Crystal; Symmetry; Case; Theory; Remark; Result
TiAg₂Cs₂S₄; P4₂/mcm; -; r2SCAN+rVV10; -; "E_hull 0.0 meV atom⁻¹; E_coh 3.99 eV per atom; theoretical density 4.46 g/cm^3"
Ga₄HgSb₄Te; R3m; calculated at 300 K; r2SCAN+rVV10; -; "frequency at 50% cumulative lattice thermal conductivity 57 cm⁻¹; frequency at 90% cumulative lattice thermal conductivity 86 cm⁻¹"
InHgAsSe; R3m; -; r2SCAN+SOC; The undoped crystal's own electrons and holes change the coefficient by 10 μV/K or more up to 10¹⁹ per cm³ at 300 K, up to 10¹⁹ at 600 K and up to 10²⁰ at 900 K, and the second set's often at heavier doping and lower temperature too. Those values, of which some even have their sign reversed, hang on the gap, and on giving electrons and holes the same relaxation time. r2SCAN can close a real gap; "n_i(300 K) 8.9e+17 per cm³; n_i(600 K) 3.5e+18 per cm³; n_i(900 K) 8.3e+18 per cm³"
C4H6FN3Zn; I-42d; -; r2SCAN; -; "Kurtz–Perry effective second-harmonic generation coefficient d_KP 0.07 pm/V; largest nonlinear optical coefficient d with fundamental and second harmonic polarised in the same direction 0.09 pm/V; Miller's delta 0.017 pm/V"
ScMnO₃; P2₁/c; -; r2SCAN+U; -; magnetization M 0.8 μB/atom
BiSbTe₃; P2/m; tellurium 3d core state, reference: NiTe2, in space group 164; r2SCAN; -; "binding energy relative to the valence band maximum 572.31 eV; core-level ΔE_b -0.31 eV; core-level shift excluding final-state screening -0.60 eV; final-state screening contribution to the chemical shift 0.29 eV"
C₂H₄N₈O₂Zn; C2/c; -; r2SCAN+rVV10; without LO-TO splitting; highest phonon wavenumber at q = 0 (without LO–TO splitting) 3450 cm⁻¹
CuGaTeSe; Cc; at 600 K; r2SCAN+rVV10; -; "cubic anharmonic force as a percentage of the harmonic force at classical thermal displacements 29; percent of heat-carrying phonon scattering due to four-phonon processes 22; coherences' conductivity κ_C as a percentage of total lattice thermal conductivity 4"